## amorphous InGaZnO4 of low density (5.53 g/cm³), O atom (bonded to 3 In; 3.48 Å from the defect) at interstitial H (charge -1; as a hydroxyl; nearest metals In at 2.6 Å, Ga at 2.6 Å, Ga at 3.1 Å, In at 3.3 Å and Ga at 3.4 Å)
HSE06 on r²SCAN geometries results
remark: such values missed their lab check; a learned potential made the glass; metals trap two of the electrons, and in HSE06 such forms are almost never as stable as charge +1
oxygen-17 quadrupolar coupling C_Q: 3.28 MHz